First-principles data

We ran r2SCAN+rVV10 on Cd atom occupying the B lattice site of a freestanding h-BN single layer (remark: such values missed their lab check) and found that its donor level (+1/0) above Ev is -0.22 eV, its Fermi-level position of the +1/0 charge-state transition, with the vacuum level as zero is -6.27 eV, its acceptor ionization energy (0/-1) is 1.89 eV and its Fermi-level position of the 0/-1 charge-state transition, with the vacuum level as zero is -4.15 eV.

We ran HSE06 on the point defect S_O in MgO (in its lowest form at each charge) (remark: not checked against measurements) and found that its donor level (+1/0) above Ev is 0.61 eV, its pressure coefficient of the energy separation from the VBM up to the (+1/0) level is 4 meV/GPa and its ∂(E_CBM − ε(+1/0))/∂P is 60 meV/GPa.

We ran DD-RSH-CAM on the point defect In_Si in sinoite (Si2ON2) (remark: a lower state may be missing; the host's gap may be too wide; this method missed its lab check) and found that its transition level (-1/-3) above Ev is 6.93 eV and its transition level (-1/-3) below Ec is 1.17 eV.

We ran DD-r2SCAN on the F_O–V_Ge complex in tetragonal GeO2 (in its lowest form at each charge) (remark: not checked against measurements) and found that its triple acceptor level (-2/-3) above Ev is 2.52 eV, its pressure coefficient of the energy separation from the VBM up to the (-2/-3) level is 9 meV/GPa and its ∂(E_CBM − ε(-2/-3))/∂P is 43 meV/GPa.

We ran dielectric-dependent range-separated hybrid r2SCAN on OH on Se's site in free-standing monolayer PdSe2 (pentagonal) (remark: such values missed their lab check) and found that its donor level (+1/0) above Ev is 0.50 eV, its donor ionization energy (+1/0) is 2.30 eV, its Fermi-level position of the +1/0 charge-state transition, with the vacuum level as zero is -5.80 eV, its acceptor ionization energy (0/-1) is 1.66 eV, its acceptor level (0/-1) below Ec is 1.14 eV and its Fermi-level position of the 0/-1 charge-state transition, with the vacuum level as zero is -4.64 eV.

We ran G0W0@r2SCAN + r2SCAN relaxation energies on the point defect Rh_Hf in monoclinic HfO2 [P2_1/c] (remark: less sure for a partly filled d or f shell; the host's gap may be too narrow; not converged with the cell's size; not checked against measurements) and found that its acceptor ionization energy (0/-1) is 2.02 eV and its transition level (-1/-3) above Ev is 4.35 eV.

When one N atom replacing one O atom in amorphous In-Ga-Zn oxide (In:Ga:Zn atomic ratio 5:1:6) (at an O site originally bonded to Ga at 1.84 Å, In at 2.06 Å, In at 2.16 Å) is calculated with HSE06 (remark: a learned potential made the glass; not checked against measurements, and a related check on crystals missed; one site in one model), the transition level (+1/-1) above Ev is 1.32 eV.

When the point defect In_C in 4H-SiC (on the 2b site with 4 Si neighbours at a mean 1.88 Å) is calculated with HSE06 (remark: a charge may not be stable; the host's gap may be too narrow; not checked against measurements), the transition level (+4/+3) above Ev is 0.20 eV and the transition level (+4/+3) below Ec is 2.94 eV.

We ran HISS on the point defect Pt_i in GaN (net spin 0 μB at charge +2 and 1 μB at charge +1) (remark: this method missed its lab check) and found that its double donor level (+2/+1) above Ev is 1.01 eV and its double donor level (+2/+1) below Ec is 3.04 eV.

When the point defect Mn_Ta in B-Ta2O5 [C2/c] is calculated with r2SCAN with HSE06 band edges (remark: less sure for a partly filled d or f shell; the carriers may be the host's own; a charge may not be stable; the host's gap is unsure; this method missed its lab check), the double donor level (+2/+1) above Ev is 0.53 eV and the double donor level (+2/+1) below Ec is 4.21 eV.

When the point defect Na_Ca in cubic CaF2 (in its lowest form at each charge) is calculated with HSE06 (remark: not checked against measurements), the donor level (+1/0) above Ev is 0.72 eV, the pressure coefficient of the energy separation from the VBM up to the (+1/0) level is -16 meV/GPa and the ∂(E_CBM − ε(+1/0))/∂P is 92 meV/GPa.

We ran HSE06 on the point defect Se_O in α-Al2O3 [R-3c] (remark: a charge may not be stable; an unsure finite-size correction; the carriers may be the host's own; the host's gap may be too narrow) and found that its transition level (+6/+5) above Ev is 0.19 eV and its transition level (+6/+5) below Ec is 7.92 eV.

When La on Sc's site in cubic Sc2O3 [Ia-3] (on the 8a site with 6 O neighbours at a mean 2.12 Å) is calculated with HSE06 (remark: less sure for a partly filled d or f shell; the host's gap may be too narrow), the donor level (+1/0) above Ev is 0.45 eV and the donor ionization energy (+1/0) is 5.26 eV.

We ran G0W0@r2SCAN + r2SCAN relaxation energies on the point defect P_B in cubic BAs (remark: not converged with the cell's size; not checked against measurements) and found that its double donor level (+2/+1) above Ev is 1.00 eV and its donor level (+1/0) above Ev is 1.57 eV.

When the point defect As_O in m-ZrO2 (on the 4e site with 3 Zr + 1 O neighbours at a mean 2.21 Å) is calculated with r2SCAN with HSE06 band edges (remark: the host's gap may be too narrow; this method missed its lab check), the transition level (+3/+1) above Ev is 2.68 eV, the transition level (+3/+1) below Ec is 2.53 eV, the transition level (+1/-1) above Ev is 3.42 eV and the transition level (+1/-1) below Ec is 1.79 eV.

We ran dielectric-dependent range-separated hybrid r2SCAN on Zn on Sn's site in free-standing monolayer 1T-SnS2 (remark: one charge is never the lowest in HSE06 (negative U); such values missed their lab check) and found that its acceptor ionization energy (0/-1) is 2.45 eV, its acceptor level (0/-1) below Ec is 1.13 eV, its Fermi-level position of the 0/-1 charge-state transition, with the vacuum level as zero is -5.57 eV, its double acceptor level (-1/-2) above Ev is 2.34 eV, its double acceptor level (-1/-2) below Ec is 1.25 eV and its Fermi-level position of the -1/-2 charge-state transition, with the vacuum level as zero is -5.69 eV.